Calculated properties

ordered Ga0.75Al0.25P0.25Sb0.75 (space group No. 160), +1% equibiaxial strain in (0001), other strain components zero; MS-B86bl; density of states within about 0.2 eV of the Fermi energy: 0.037 states/eV per atom
Mo3NbCN2 (space group No. 44); DFT (PBEsol); density of states within about 0.2 eV of the Fermi energy: 0.501 states/eV per atom
Ti4RuCo4Ni (space group No. 123), (001) biaxial strain, ε = -1.5%; DFT (r2SCAN); density of states within about 0.2 eV of the Fermi energy: 0.916 states/eV per atom; E_strained − E_unstrained: 8.314 meV/atom; average in-plane stress (tensile positive): -6.413 GPa
body-centered cubic niobium, strained +1.8% in shear between [110] and [001]; hybrid DFT (HSE06); density of states within about 0.2 eV of the Fermi energy: 1.246 states/eV per atom; mean Fermi speed: 6.720 10⁵ m/s
Cd4MnPd5 (space group P4/mmm); DFT (PBEsol) (remark: not the ground state); density of states within about 0.2 eV of the Fermi energy: 0.309 states/eV per atom; spin polarization around the Fermi energy: -11.67 %; highest spin moment of any atom: 3.873 μ_B
LaScP2 (space group No. 166); hybrid DFT (HSE06); density of states within about 0.2 eV of the Fermi energy: 0.059 states/eV per atom
ZrAl5C4 (space group P3m1); DFT (PBEsol); density of states within about 0.2 eV of the Fermi energy: 0.317 states/eV per atom
MnCoZrSi2 (space group No. 119); optB86b-vdW+SOC; density of states within about 0.2 eV of the Fermi energy: 0.987 states/eV per atom; highest spin moment of any atom: 1.365 μ_B; largest orbital moment magnitude on any atom: 0.021 μ_B